DFT results

* amorphous InGaZnO4 (cooled at 3 K/ps), Zn atom (bonded to 4 O; 3.94 Å from the defect) at an O vacancy holding one H (charge -1; as H on metal; the missing O was bonded to 1 Ga and 3 Zn; nearest metals Zn at 2.0 Å, Ga at 2.0 Å, In at 2.1 Å, Zn at 2.8 Å and Ga at 2.9 Å): DFT-r2SCAN (remark: not checked against measurements; a learned potential made the glass; metals trap two of the electrons, and in HSE06 such forms are almost never as stable as charge +1; without the cell's charged background, about 0.2 eV higher per unit of positive charge; with the core hole its sign may differ) initial-state Zn 1s binding-energy shift (relative to its element's mean in the defect-free film) -0.02 eV, initial-state Zn 1s binding-energy shift (relative to the same atom without the defect) -0.04 eV